| Compound | Case | Method | Remark | IR intensity gain per cell, expressed as a single line of equal peak height [km/mol] |
|---|---|---|---|---|
| amorphous HfO2 surface with 6.7 OH groups per nm² | gain peak (mostly the O-H stretch of hydrogen-bonded OH bonded to two Hf; the lower in wavenumber of 2 such) in the infrared difference spectrum (after less before, reacting groups only, field normal to the surface, 20 cm-1 line width) of the step O-HfCl3* + H2O → O-HfCl2(OH)* + HCl (earlier: HfCl4 binds at O-H and loses Cl as HCl), computational cell 1.2 nm² in area | r²SCAN+rVV10 | not checked against measurements; one small patch, and a learned potential made the glass; the product may have lower forms | 290 |